Calculated properties

| formula | system | functional | result |
|---|---|---|---|
| gaseous MoO2Cl2(OMe2) | - | PBE0-D3(BJ) | shortest Mo-O bond in the coordination sphere of the central atom 1.661 Å; longest molybdenum-oxygen distance from centre to ligand 2.488 Å; R(Mo-Cl), central atom-ligand 2.277 Å; IAO net atomic charge on the central molybdenum atom 1.58 e; net Bader charge on the Mo center 2.52 e |
| gaseous Mo(OAc)3⁻ | quintet, anion of: tris(acetato)molybdenum | ωB97X-D3(BJ) | shortest center-to-ligand Mo-O distance 2.108 Å; center-to-ligand d_max(Mo–O) 3.007 Å; minimum O-Mo-O angle 48 degrees; max. bond angle O-Mo-O 164 degrees |